PET-OMat-S (machine-learned potential) run on Ca2Ag6Zn (P-3m1), Ni substituting for Ag, 1 in 18 finished: substitution energy = 0.4 eV
r²SCAN-L run on RhPt2Ga2 (P-3m1), neutral Ga-on-Pt antisite, 45-atom cell, from the pure elements (remark: doubtful: it includes the strain energy of another functional's geometry) finished: defect formation energy = 1.5 eV
PBEsol+DMFT run on Zn2SbNi3O8 (R-3m), Au substituting for Zn, 1 in 4 (remark: not the ground state) finished: largest lasting moment of a d shell in the paramagnet = 1.770 μB, largest instantaneous moment of a d shell = 1.848 μB
GGA-PBEsol run on trigonal TaNbC (11-20) surface (#156), thickness t = 4.7 Å finished: surface energy = 3.5 J/m2